| Crystal | Symmetry | Theory | net magnetization [μ_B/atom] |
|---|---|---|---|
| AlNbIrTe5 | Pnma | r²SCAN+rVV10 | 0.0 |